Simulation summary

The (110) face of rocksalt BaTe (12.5 Å thick film) was studied in DFT-PBEsol, where its electron affinity χ equals 2.69 eV. When BaTe (cubic, Fm-3m) is measured, the electron affinity is 1.43 eV (298 K). Within HSE06@PBE, the (010) face of strontium calcium zinc phosphide SrCaZn4P4 in C2/m (6.0 Å thick film) is found to have an electron affinity χ of 2.99 eV. A nanosheet of WSTe was studied in optB86b-vdW (remark: doubtful), where its electron affinity χ equals 4.59 eV. The (11-20) surface of Al2PSb in R3m (4.1 Å film) was studied in PBE0@PBE, where its electron affinity χ equals 3.08 eV. The (001) face of KSbSe2 in P2/c (18.8 Å thick film) was studied in HSE06@PBE, where its electron affinity χ equals 3.62 eV. Within DFT-PBE, the (110) surface of Si2N2O in Cmc21 (18.8 Å film) is found to have an electron affinity χ of 2.98 eV. The (11-20) face of 3R-LaCuO2 (5.7 Å thick film) was studied in DFT (r2SCAN), where its electron affinity χ equals 1.38 eV. Within DFT-PBEsol, the (010) face of wolframite-type MgWO4 (17.3 Å thick film) is found to have an electron affinity χ of 3.68 eV.